crystal	symmetry	system	method	remark	formation enthalpy [eV]
W3Mo	C2/m, #12	neutral Mo-site vacancy, 32-atom cell, Mo-rich growth conditions	DFT (PBEsol)	-	3.28
Ca3Au8Si3	P-1, #2	neutral Au-site vacancy (site 2 of 4), 28-atom cell, chemical potentials of the pure elements	r2SCAN meta-GGA	doubtful: it includes the strain energy of another functional's geometry	0.94
InGa5Sb6	R3, #146	neutral In-on-Ga antisite defect (site 2 of 3), 24-atom cell, chemical potentials of the pure elements	AM05	doubtful: it includes the strain energy of another functional's geometry	0.19
Ta2Nb2As5P3	Cm	neutral As-on-P antisite (next to 3 As, 2 Nb and 1 Ta), 36-atom cell, from the pure elements	r2SCAN+SOC	doubtful: it includes the strain energy of another functional's geometry	0.27
Zn2SeTe	R3m, #160	neutral Te-on-Zn antisite defect (next to 3 Se and 1 Te), 28-atom cell, chemical potentials of the pure elements	r2SCAN meta-GGA	-	3.24
BaAg3Te3	R-3, #148	neutral Te-site vacancy, 28-atom cell, chemical potentials of the pure elements	r2SCAN meta-GGA	-	0.70
Pd6CuZn2	Fmmm	neutral Zn vacancy, 27-atom cell, from the pure elements	PET-OMat-S (machine-learned potential)	-	2.42
Cu8In3Sn	Cm	neutral N interstitial, 36-atom cell, from the pure elements	HSE06 hybrid DFT	doubtful: it includes the strain energy of another functional's geometry	3.05
Ca2PbI6	P-31m, #162	neutral H interstitial defect, 27-atom cell, chemical potentials of the pure elements	MACE-MPA-0+D3(BJ) (machine-learned potential)	-	1.52
Zr2SnPtSe8	P3m1, #156	neutral Se-site vacancy (site 1 of 8), 36-atom cell, chemical potentials of the pure elements	PET-OMat-S (machine-learned potential)	doubtful: it includes the strain energy of another functional's geometry	2.64
HgAl2Po4	I-4, #82	neutral Al-site vacancy (site 1 of 2), 35-atom cell, chemical potentials of the pure elements	PET-MAD-S 1.6 (machine-learned potential)	-	2.23
HfSnS4	P-3m1, #164	neutral S-site vacancy (site 2 of 4), 36-atom cell, chemical potentials of the pure elements	MACE-MPA-0+D3(BJ) (machine-learned potential)	-	3.55